{"compound": "FeNiP", "space_group": "P-62m", "system": "neutral Fe-on-Ni antisite, 27-atom cell", "method": "DFT (PBEsol)", "density of states within about 0.4 eV of the Fermi level [states/eV per atom]": 0.683, "spin polarisation near the Fermi level [%]": -56.19, "net spin moment of the cell [μB]": 12.6, "largest spin moment on one atom [μB]": 1.557}
{"compound": "rhombohedral Al₄PAs₂Sb", "space_group": "R3m", "system": "silicon replacing antimony, 1-in-4 replacement", "method": "DFT (PBE)", "remark": "doubtful: the moment doesn't fit the electron count, so bands are partly filled on this k-mesh", "net spin moment of the cell [μB]": 0.556, "largest spin moment on one atom [μB]": 0.125}
{"compound": "tetragonal BaTiO3", "space_group": "P4mm", "system": "neutral Ba vacancy, 30-atom cell, from the pure elements", "method": "DFT (PBE)", "defect formation energy [eV]": 8.57}
{"compound": "9R-ZnS", "space_group": "R3m", "system": "(11-20) surface, 5.8 Å film", "method": "DFT (PBE)", "surface energy [J/m²]": 0.42}